Simulation summary

Calculations on Fe2B2O5 (P-1) with r2SCAN yield an energy of cohesion of 5.98 eV atom⁻¹.
Calculations on zinc-blende BN with r2SCAN+rVV10 yield an energy of cohesion of 6.94 eV atom⁻¹. Measurements on it find a cohesive energy of 6.7 eV per atom (zincblende).